First-principles data

crystal  space group  system  functional  substitutional energy [eV]
Mg3TaPd4  P4/mmm  V substituting for Ta, 1 in 4  GGA-PBEsol  0.4